## Bi3O4I (P4/mmm)
an optimally tuned hybrid (PBE-based, with a spin-orbit correction) results
calculated smallest vertical gap minus fundamental gap at the optimally tuned hybrid level: 0.27 eV

## VMnFe3Al3 (P4/nmm)
r2SCAN meta-GGA results
calculated electronic band gap: 0.00 eV

## Rb2AuAs (Cmcm)
HSEsol results
calculated electronic band gap: 1.47 eV

## bcc tantalum
DFT (PBE) results
bulk elastic modulus: 196 GPa
expt.: bulk modulus 200 GPa (300 K)

## iron(III) fluoride (Immm)
r²SCAN+U results
maximum on-site magnetic moment: 3.83 μ_B
magnetisation μ0M: 0.00 T
energy change from FM to the most stable non-FM ordering: -10 meV per magnetic atom
expt.: FeF3 (R-3c): saturation magnetisation 0.004 T (300 K, weak ferromagnetic moment); FeF3 (pyrochlore, Fd-3m): ordered moment 3.32 μB (for Fe, neutron diffraction)

## Lu2MnFeO6 (P21/c)
r²SCAN+U results
calculated smallest valence-to-conduction band separation at the same k-point: 1.27 eV

## WSe3 (Ama2)
r²SCAN+rVV10 results
crystallographic density Dx: 6.27 g/cm³
E_hull (compound itself excluded from the hull): 394 meV/atom
cohesive energy of the solid: 4.19 eV atom⁻¹

## LuNi2Si (P63/mmc)
r2SCAN meta-GGA results
magnetic moment: 0.00 Bohr magnetons per atom